Simulation summary

Calculations on Co_{Sc} in L12 Al3Sc with RPBE (remark: not checked against measurements) yield a slope of the formation energy with tensile strain under uniaxial stress along [100] (maximum over orientations) of 44 meV/%.